| Compound | Symmetry | System | Functional | Remark | Result |
|---|---|---|---|---|---|
| hexagonal wurtzite Al0.75Sc0.25N having Zn on 6.25% of its cation sites and compensating vacancies on 2.08% of its N sites | - | zero stress, single Al33Sc12Zn3N47 SQS, monodomain state | DFT (r2SCAN) | the same calculation in r2SCAN+rVV10 missed its lab check | piezoelectric tensor component d33 12.8 pm/V; piezoelectric tensor component d31 -4.8 pm/V; piezoelectric tensor component d15 -3.0 pm/V; thin-film piezoelectric coefficient d33,f along c, substrate-clamped 8.12 pm/V |
| two-atom system of uncharged I and W in free space | - | spin-polarized (unrestricted), lowest state found | scalar-relativistic r2SCAN | - | expectation value of S² at a separation of 1.5 Å 0.76; expectation value of S² at a separation of 1.6 Å 3.77; expectation value of S² at a separation of 1.8 Å 8.77; expectation value of S² at a separation of 2 Å 8.77; expectation value of S² at a separation of 2.2 Å 8.77; expectation value of S² at a separation of 2.4 Å 8.77 |
| amorphous InGaZnO4 of low density (5.24 g/cm³) | - | O atom (bonded to 2 In, 1 Ga and 1 Zn at 1.93 to 2.39 Å), defect-free, quenched sample 7 | DFT (r2SCAN) | such values missed their lab check; a learned potential made the glass | ¹⁷O QCC (C_Q) 2.39 MHz; asymmetry ηQ of the quadrupole coupling tensor 0.56 |
| perovskite-type CaTiO3 | - | film with -1% biaxial strain in the (001) plane, Pm symmetry, pseudocubic frame with a ≤ b | PBEsol on r2SCAN+rVV10 geometries | this method missed its lab check | a-axis high-frequency permittivity ε∞ 6.26; clamped-ion permittivity along the b axis 6.26; cc component of the high-frequency dielectric tensor ε∞ 6.15 |
| unmodified gold (111) | - | ordered monolayer of the thiol C12H10S (R-SH → RS* + ½ H2, R = biphenyl-4-yl), 4.58 × 10¹⁴ molecules/cm², 2 per cell | rev-vdW-DF2 | this kind of calculation missed its lab check; without the metal adatoms that real thiolates bind; such tilts were far too large; without the herringbone reconstruction | mean tilt angle θ of the tails relative to the surface normal 28 ° |
| α-cristobalite SiO2(101) with 2.4 OSiMe3 and 2.4 OH per nm² | - | surface Si atom (bonded to O and 2 C, and to O of the adsorbate; 1.3 Å below the adsorbate-free surface's top heavy atom) beside reacted HCOOH (turned into C2H5O2 (with CH3 from the slab, on Si)), coverage 0.61 per nm² | PBEsol ΔSCF on r2SCAN+rVV10 geometries | its lab check passed, but had no case like this; one of several forms of this termination; other products may be lower | Si 2p3/2 core ionization energy (relative to the vacuum level of the surface with no adsorbate, calibrated using one experimental peak) 106.44 eV; XPS chemical shift of Si 2p3/2 from the substrate component -1.15 eV |
| Ta3B2 | P4/mbm, no. 127 | structure optimized with r2SCAN | DFT-PBEsol | - | Fermi velocity averaged over the Fermi surface 6.65 ×10⁵ m/s |
| the reaction CCHCHCHCCHO* → CCHCHCHC* + HCO* on Ir(211) | - | - | harmonic transition-state theory on RPBE//rev-vdW-DF2 | - | log10 kf(200 °C) in s⁻¹ 11.8; log10 kf(300 °C) in s⁻¹ 12.1; log10 kf(400 °C) in s⁻¹ 12.4; log10 of the reverse rate constant in s⁻¹ at 300 °C, per site at unit coverages 5.3 |
| PtHg2 | P4/mmm | r2SCAN structure | r2SCAN+SOC + Boltzmann transport with a constant mean free path | the same calculation in r2SCAN missed its lab check; the lattice has imaginary phonons at 295 K in one or more functionals; the mean Hall coefficient's sign depends on the scattering that is assumed | ordinary low-field Hall coefficient RH for B ∥ a at 295 K (negative for electrons) 0.708 ×10⁻¹⁰ m³/C; low-field ordinary RH (295 K, H ∥ c) 0.553 ×10⁻¹⁰ m³/C; 295 K ordinary Hall coeff. (low field, avg. over directions, − for electrons, + for holes) 0.656 ×10⁻¹⁰ m³/C |
| HfN | Fm-3m | O trapped at a vacancy of N, O next to 6 Hf, including the vacancy's formation, O taken from O2 gas, removed N referred to the pure element | RPBE on rescaled r2SCAN geometries | not checked against measurements | dissolution energy neglecting zero-point vibrations -0.95 eV; ZPE-corrected solution energy (ZPE from r2SCAN) -0.93 eV |
| Ga_Si defect 1.4 Å beneath the Si-terminated MnP-type RhSi(011) surface | - | crystal axes b, a, c in order of increasing length | rev-vdW-DF2 | this method missed its lab check on pure metals | Ga-on-Si defect formation energy E_f (chemical potentials: gas-phase GaH3 − 3/2 H2 for Ga, elemental solid for Si) -0.73 eV; segregation energy ΔE_seg referenced to a like site 4.2 Å beneath the surface (negative values favour this site) 0.06 eV |
| gas-phase dissociation Rh(allyl)2⁻ → Rh(allyl)⁻ + allyl | - | - | ωB97M-V//ωB97X-D3(BJ) | not checked against measurements | energy of dissociation at 0 K 3.86 eV |
| gas-phase reaction Ru(EtCp)(dmpd) + SiH(NH2)3 → RuH(dmpd) + Si(NH2)3(cyclo[C(CH2CH3)CHCHCHCH]) | - | second reactant: a molecular model of a hydride on nitride; surface modeled: silicon nitride; dmpd: 2,4-dimethylpentadienyl | ωB97M-V//ωB97X-D3(BJ) | not checked against measurements; the saddle lies below the separated products; another of the model's groups binds in the highest saddle, which may lie too low | activation enthalpy at 298 K relative to the separated reactants on the singlet surface 178.0 kJ mol⁻¹ |
| gaseous CHFI2 | - | name: fluorodiiodomethane | r2SCAN-D4//ωB97X-D3(BJ) | this method's mean absolute error is over its lab check's limit | ionization energy without geometry relaxation 9.15 eV |
| H-covered 4H-SiC(000-1) with bilayer steps, apart from the reacting sites | - | reaction CH3* + H* → CH4(g) (recombinative desorption) at an atom of a step's edge and the lower terrace's nearest (Si-CH3 and C-H), surface cell area 2.62 nm² | transition-state theory on HSE06-D3(BJ)//r2SCAN+rVV10 with a ωB97M-V cluster correction | r2SCAN+rVV10 missed its lab check on barriers; a state with two lone dangling bonds may have a lower, spin-polarized form | log10 of the rate constant in s⁻¹ at 1100 °C 1.3; log10 of the rate constant in s⁻¹ at 1350 °C 3.2; log10 of the rate constant in s⁻¹ at 1600 °C 4.6 |
| gas-phase reaction SiCl3(NHiPr) → SiCl3(NH2) + propene | - | - | ωB97M(2)//PBE0-D3(BJ) | not checked against measurements | reaction enthalpy at 298 K 75.9 kJ mol⁻¹ |
| gas-phase reaction RuCp2 + SiCl(OSiH3)3 → RuCpCl + Si(OSiH3)3(cyclo[CHCHCHCHCH]) | - | second reactant: a molecular model of a chloride; surface modeled: silica | r2SCAN-D4//ωB97X-D3(BJ) | not checked against measurements | enthalpy of reaction at 298 K 254.1 kJ mol⁻¹ |
| gas-phase dissociative electron attachment e⁻ + SnH3(SMe) → SnH3⁻ + SMe | - | - | r2SCAN-D4//ωB97X-D3(BJ) | not checked against measurements | thermochemical threshold at 0 K 0.92 eV |
| first transition state in the aqueous cleavage of the Si-N bond of SiH(NH2)2-NHSiH3 (a cluster model of hydrogen-rich nitride or polysilazane) by H3PO4 | - | 3 further explicit waters, etchant at 1 mol/L, associative path; at this point: Si-O forms | B3LYP-D4/C-PCM | - | internuclear distance of the scissile Si–N bond to the leaving group 1.707 angstrom; imaginary frequency magnitude 84 cm-1; forming Si–O bond distance 2.366 angstrom; ∠(incoming group···central atom–leaving group) 79 ° |
| the aqueous conversion of [Cu(CH2N5)2(H2O)3] (square pyramidal, doublet, ligand bound by 2 ring N) to [Cu(CH2N5)2(H2O)2] (square planar, doublet, ligand bound by 2 ring N) | - | balanced by liquid water; ligand, in any protonation state: 5-aminotetrazolate | LC-ωPBE-D3(BJ)/SMD//B3LYP-D4 with no outer waters | not checked against measurements | ΔG⦵ at 25 °C 4.5 kJ mol⁻¹ |
| ferroelectric LN | R3c, no. 161 | point defect W(Li) | DD-RSH-CAM | spin-orbit coupling matters here, and is left out; less sure for a partly filled d or f shell; an unsure finite-size correction | E(5+/4+) - E_VBM 4.11 eV; E_CBM - E(5+/4+) 2.19 eV |
| amorphous phase of Na2Si2O5 | - | reaction Na-O + H2O → Na-OH + H-O of one molecule with one Na-O bond, lowest obtained in a survey of bonds of the same type | rev-vdW-DF2 on r2SCAN+rVV10 geometries | the same calculation in r2SCAN+rVV10 missed its lab check on reaction energies; a learned potential made the glass; the search is unsure in glasses with a metal; the product is barely a minimum | product-state energy with the free molecule plus empty glass as the zero of energy (negative = more stable) -0.89 eV |
| gas-phase reaction HfCl4 + Si(NH2)(OSiH3)3 → Hf(NH2)Cl3 + SiCl(OSiH3)3 | - | second reactant: a molecular model of an amino group on oxide; surface modeled: silicon oxynitride | r2SCAN-D4//ωB97X-D3(BJ) | not checked against measurements; the saddle lies below the separated products; another of the model's groups binds in the highest saddle, which may lie too low | activation enthalpy at 298 K relative to the separated reactants on the singlet surface 7.1 kJ mol⁻¹ |
| the gas-phase dissociative ionization e⁻ + SiF3(OPh) → SiF2(OPh)⁺ + F + 2 e⁻ | - | - | ωB97M-V//ωB97X-D3(BJ) | not checked against measurements | thermochemical threshold at 0 K 14.79 eV |